Computed values

hydroxylated monoclinic HfO2(-111) surface with 2.3 terminal and 2.3 bridging OH groups per nm², bis(ethylcyclopentadienyl)ruthenium adsorbed, 1.31 nm² cell | r²SCAN+rVV10 | Δμ per cell on adsorption (positive for positive end outward) 0.36 e Å | ZPE correction to the adsorption energy 0.02 eV | entropy change on adsorption (harmonic approximation, 250 °C, 1 bar) -189 J/(mol K)